Calculated properties

crystal; symmetry; functional; bulk modulus [GPa]
La5Rh4; Pnma, No. 62; r2SCAN; 70